## AcAgPo2 in P21/c, temperature: 300
Boltzmann equation in PET-MAD, on a structure that the potential relaxed and DFT didn't results
fractional contribution of the wave-like channel to κ_ph at room temperature from the BTE using a machine-learning potential (MLP): 24 %
proportion of heat-carrying phonon scattering due to 4-phonon interactions at room temperature (Peierls-Boltzmann equation, machine-learning force field): 13 %
phonon mean free path at which the normalized cumulative κ_L reaches 0.5 (BTE with an MLFF, T = 300 K): 12.8 nm
a-axis lattice thermal conductivity at room temperature (BTE, machine-learned potential): 0.46 W/(m K)
lattice thermal conductivity along the b axis at room temperature from the Boltzmann transport equation with a machine-learning potential: 0.70 W/(m K)
c-axis lattice thermal conductivity at room temperature from the Boltzmann transport equation with a machine-learned potential: 0.52 W/(m K)